First-principles data

r2SCAN predicts that cubic HfRhCuAl (space group F$\bar{4}$3m) has an electron-phonon coupling constant λ of 0.703 and an electrons' mean free path at 300 K of 2.825 nm. r2SCAN predicts that TiRe2Mo (space group Fm-3m) has an electron-phonon coupling constant λ of 0.192 and an electrons' mean free path at 300 K of 19.85 nm. PBEsol predicts that B19 VPt (space group Pmma) has an electron-phonon coupling constant λ of 0.456 and an electrons' mean free path at 300 K of 5.054 nm. PBEsol predicts that orthorhombic Mo$_3$W$_5$ (space group Cmmm) has an electron-phonon coupling constant λ of 0.324 and an electrons' mean free path at 300 K of 14.93 nm. PBEsol predicts that orthorhombic ZrAlB$_4$ (space group Pmmm) (superlattice with a 1 + 1 repeat) has an electron-phonon coupling constant λ of 0.316 and an electrons' mean free path at 300 K of 17.59 nm. r2SCAN gives cubic PdAl (space group Pm$\bar{3}$m) (in the PdCu lattice) an electron-phonon coupling constant λ of 0.358 and an electrons' mean free path at 300 K of 18.47 nm. r2SCAN predicts that orthorhombic ZrMoN (space group Pmn2$_1$) has an electron-phonon coupling constant λ of 0.577 and an electrons' mean free path at 300 K of 3.584 nm. PBEsol predicts that Mg6GaAl (space group Amm2) has an electron-phonon coupling constant λ of 0.491 and an electrons' mean free path at 300 K of 10.38 nm. r2SCAN gives cubic W$_6$AlSi (space group Pm$\bar{3}$) an electron-phonon coupling constant λ of 0.526 and an electrons' mean free path at 300 K of 5.836 nm. r2SCAN gives AgAl7 (space group P-1) an electron-phonon coupling constant λ of 0.473 and an electrons' mean free path at 300 K of 13.22 nm. r2SCAN predicts that orthorhombic ScNb$_2$B$_4$ (space group Immm) has an electron-phonon coupling constant λ of 0.234 and an electrons' mean free path at 300 K of 15.44 nm. r2SCAN gives orthorhombic TiRuPdPt (space group Pmmm) an electron-phonon coupling constant λ of 0.428 and an electrons' mean free path at 300 K of 5.014 nm. r2SCAN predicts that NbTaW2Si2 (space group Fmm2) (on the lattice of HfTaW2Si2) has an electron-phonon coupling constant λ of 0.939 and an electrons' mean free path at 300 K of 2.263 nm. r2SCAN gives La2Pd2Sn (space group Immm) an electron-phonon coupling constant λ of 0.260 and an electrons' mean free path at 300 K of 8.671 nm. r2SCAN predicts that cubic CoNi$_3$Si$_8$ (space group Pm$\bar{3}$m) (-2.25% uniaxial deformation along [110]) has an electron-phonon coupling constant λ of 0.157 and an electrons' mean free path at 300 K of 30.87 nm. r2SCAN predicts that orthorhombic Nb$_2$Al (space group Fmmm) has an electron-phonon coupling constant λ of 0.624 and an electrons' mean free path at 300 K of 5.180 nm. r2SCAN gives orthorhombic tricopper silicide (Cu$_3$Si) (space group Pmmm) an electron-phonon coupling constant λ of 0.395 and an electrons' mean free path at 300 K of 12.14 nm. r2SCAN predicts that cubic V$_6$WGe (space group Pm$\bar{3}$) has an electron-phonon coupling constant λ of 0.475 and an electrons' mean free path at 300 K of 2.252 nm. r2SCAN predicts that orthorhombic Zr$_3$CN$_2$ (space group Immm) has an electron-phonon coupling constant λ of 0.566 and an electrons' mean free path at 300 K of 7.209 nm. r2SCAN gives RuNi2Cu (space group P-6m2) (-2.25% uniaxial strain along [1-100], other dimensions held) an electron-phonon coupling constant λ of 0.288 and an electrons' mean free path at 300 K of 8.024 nm. PBEsol gives SrAg2Y (space group Fm-3m) (remark: doubtful: two programs disagree under PBEsol) an electron-phonon coupling constant λ of 0.431. PBEsol gives CaZnSi (space group C2/m) (on the lattice of CaZnAl) an electron-phonon coupling constant λ of 0.384 and an electrons' mean free path at 300 K of 7.358 nm. r2SCAN predicts that cubic Ca$_3$InO (space group Pm$\bar{3}$m) (under 2 GPa) (remark: doubtful) has an electron-phonon coupling constant λ of 0.419. r2SCAN predicts that IrNiGeSi (space group Pmn21) has an electron-phonon coupling constant λ of 0.402 and an electrons' mean free path at 300 K of 5.922 nm.